crystal; space group; functional; electric field gradient (EFG) Vzz at lead nuclei [×10²¹ V/m²]; EFG asymmetry (Pb); electric field gradient (EFG) Vzz at tantalum nuclei [×10²¹ V/m²]; EFG asymmetry (Ta); size of the Ta NMR quadrupolar coupling CQ [MHz]; highest zero-field quadrupole resonance frequency of the Ta nuclei [MHz]
TaPbSe2; P-6m2; DFT-r2SCAN; 42.6; 0.00; -12.1; 0.00; 927; 199